DFT results

1. NiAs-type magnesium telluride [P6₃/mmc]: DFT-LDA (remark: doubtful: it includes the strain energy of another functional's geometry) ΔE (vs. P-3m1 phase) -77.66 meV/atom